With HSE06 with spin–orbit coupling, we obtain for electrons as charge carriers in cubic ZnRh2Se4 (Fd-3m, No. 227) a maximum power factor per unit relaxation time (PF/τ) at 300 K of 15 ×10¹⁰ W/(m K² s), a maximum power factor per unit relaxation time (PF/τ) at 600 K of 52 ×10¹⁰ W/(m K² s) and a maximum power factor per unit relaxation time (PF/τ) at 900 K of 93 ×10¹⁰ W/(m K² s).

With r2SCAN+U and HSE06, we obtain for rhombohedral GaAl2VO6 (R3, No. 146) an elastic tensor component C11 of 427 GPa, an elastic tensor component C12 of 191 GPa, an elastic tensor component C13 of 133 GPa, an elastic tensor component C33 of 395 GPa, an elastic tensor component C44 of 106 GPa and an elastic tensor component C14 of 15.0 GPa.

Calculations on monoclinic neodymium oxyorthosilicate (P21/c, No. 14) (at T = 600 K) with r2SCAN yield a lattice thermal conductivity along the a axis of 2.0 W/(m·K), a lattice contribution to the b-axis thermal conductivity of 1.7 W/(m·K) and a lattice thermal conductivity along the c axis of 2.1 W/(m·K).

With r2SCAN, we obtain for FeB-type YPt a 0 K compliance matrix element S11 of 14.4 1/TPa, a 0 K compliance matrix element S22 of 15.6 1/TPa, a 0 K compliance matrix element S33 of 11.6 1/TPa, a 0 K compliance matrix element S12 of -7.53 1/TPa, a 0 K compliance matrix element S13 of -1.88 1/TPa and a 0 K compliance matrix element S23 of -6.76 1/TPa.

With r2SCAN, we obtain for hexagonal CmCl3 (P63/m, No. 176) (at T = 300 K) a median free path of the heat carriers of 20 nm, a median speed of heat-carrying phonons of 1.8 km s⁻¹ and a median phonon lifetime (heat-carrying modes) of 8.8 ps.

With r2SCAN, we obtain for orthorhombic SrCaAl4O8 (Imm2, No. 44) an ε(0) of 10.9.

Calculations on rhombohedral CaMnO2 (R-3m, No. 166) with r2SCAN+U and HSE06 yield an ε∞ of 3.86, a vibrational part of the static dielectric constant of 14.4, a n of 1.96, a birefringence Δn of 0.022, a sub-gap reflectivity R of 0.106 and an electronic polarisability of 5.72 Å³ per formula unit.

With r2SCAN+U, we obtain for tetragonal Ba2SrFe2O6 (I4/mmm, No. 139) (at T = 300 K) an a-axis lattice thermal conductivity of a single 100 nm grain of 4.6 W/(m·K), a phonon thermal conductivity in the b direction inside one 100 nm grain of 4.6 W/(m·K) and an intragrain lattice thermal conductivity along c for a grain size of 100 nm of 2.0 W/(m·K).

With r2SCAN, we obtain for monoclinic Mn4RhS8 (C2/m, No. 12) an average phonon wavenumber of 229 cm^-1, a Debye temperature ΘD based on the mean phonon frequency ⟨ω⟩ of 439 K, a width of the widest forbidden frequency range between phonon bands of 13 cm^-1, a zero-point energy of 42.5 meV/atom and a constant-volume specific heat capacity at 298 K of 0.501 J/(g K).

With r2SCAN, we obtain for rhombohedral Al8C3N4 (R-3m, No. 166) a calculated energy band gap of 0.00 eV.

Calculations on CuAsO2 (C2) with r2SCAN yield an elastic tensor component C11 of 65.1 GPa, an elastic tensor component C12 of 20.8 GPa, an elastic tensor component C13 of 31.7 GPa, an elastic tensor component C22 of 72.4 GPa, an elastic tensor component C23 of 31.4 GPa and an elastic tensor component C33 of 119 GPa.

With r2SCAN, we obtain for NaCuO2 (C2/m) (at 600 K) an a-axis lattice thermal conductivity of a single 100 nm grain of 2.2 W/(m·K), a phonon thermal conductivity in the b direction inside one 100 nm grain of 15 W/(m·K) and an intragrain lattice thermal conductivity along c for a grain size of 100 nm of 2.7 W/(m·K).

Calculations on tetragonal CuAlGeS4 (I-4, No. 82) with r2SCAN (remark: signs depend on the cell's orientation) yield a piezoelectric charge constant (d14) of 2.5 pC/N, a piezoelectric charge constant (d15) of 0.7 pC/N, a piezoelectric charge constant (d31) of -0.7 pC/N and a piezoelectric charge constant (d36) of 2.8 pC/N.

Calculations on monoclinic As4Se2S3 (C2/c, No. 15) with r2SCAN+rVV10 (remark: has imaginary modes) yield a most imaginary phonon frequency of -14 cm^-1 and a phonon cut-off frequency ν_max of 372 cm^-1.

With r2SCAN with spin–orbit coupling, we obtain for Ba2Pb (Pnma) (remark: The undoped crystal's own electrons and holes change the coefficient by 10 μV/K or more up to 10¹⁸ per cm³ at 300 K, up to 10¹⁹ at 600 K and up to 10²⁰ at 900 K, and the second set's often at heavier doping and lower temperature too. Those values, of which some even have their sign reversed, hang on the gap, and on giving electrons and holes the same relaxation time. r2SCAN usually makes a gap too narrow. HSE06 gives these bands a gap of 0.28 eV) an intrinsic electron or hole concentration at 300 K of 3.2e+17 per cm³, an intrinsic electron or hole concentration at 600 K of 6e+18 per cm³ and an intrinsic electron or hole concentration at 900 K of 2.8e+19 per cm³.

With r2SCAN with spin–orbit coupling, we obtain for electrons in SrS2 (I4/mcm) a thermoelectric power at 900 K and a carrier density of 1e+18 cm⁻³ of -761 μV K⁻¹, a thermoelectric power at 900 K and a carrier density of 1e+19 cm⁻³ of -563 μV K⁻¹, a thermoelectric power at 900 K and a carrier density of 1e+20 cm⁻³ of -367 μV K⁻¹ and a thermoelectric power at 900 K and a carrier density of 1e+21 cm⁻³ of -185 μV K⁻¹.

With r2SCAN, we obtain for trigonal SrPdIrO6 (P-31c, No. 163) a calculated Eg^dir of 0.81 eV and a calculated band gap with SOC of 0.69 eV.

Calculations on rhombohedral ZrTa(PO4)3 (R3c, No. 161) with r2SCAN yield a peak center of the strongest Raman line of 987 cm^-1, an area % of the strongest Raman peak of 11, a Raman efficiency dS/dΩ of the most intense line of 39 ×10⁻⁹ per cm per sr, a total Raman efficiency S_tot of 350 ×10⁻⁹ per cm per sr and an average electronic dielectric constant of 2.97.

With HSE06, we obtain for tetragonal DyIrSi3 (I4mm, No. 107) an intrinsic S at 300 K of 2 μV K⁻¹, an intrinsic S at 600 K of 4 μV K⁻¹ and an intrinsic S at 900 K of 5 μV K⁻¹.

Calculations on monoclinic calcium thiocyanate (C2/c, No. 15) with r2SCAN yield a frequency of the most intense IR-active phonon of 2088 cm^-1, an integrated molar absorption coefficient of the strongest IR band of 1578 km/mol, a summed IR intensity ΣI_IR of 3551 km/mol and a highest polar LO phonon frequency of 2126 cm^-1.

With r2SCAN+rVV10, we obtain for K4HgP2 (R-3m) a mean K on-site force constant of 27 N/m, a mean Hg on-site force constant of 119 N/m and a mean P on-site force constant of 88 N/m.

Calculations on rhombohedral ScNb3(PO4)6 (R3, No. 146) with r2SCAN yield a Sc phonon band center of 293 cm^-1, a Nb phonon band center of 270 cm^-1, a P phonon band center of 647 cm^-1 and an O phonon band center of 507 cm^-1.

Calculations on monoclinic BaAu2GeSe2S2 (C2, No. 5) (at T = 600 K) with r2SCAN+rVV10 yield a lattice thermal conductivity along the a axis of 0.67 W/(m·K), a lattice contribution to the b-axis thermal conductivity of 0.30 W/(m·K) and a lattice thermal conductivity along the c axis of 0.91 W/(m·K).

With r2SCAN+rVV10, we obtain for Rb4OBr2 (I4/mmm) a Rb phonon band center of 67 cm^-1, an O phonon band center of 265 cm^-1 and a Br phonon band center of 60 cm^-1.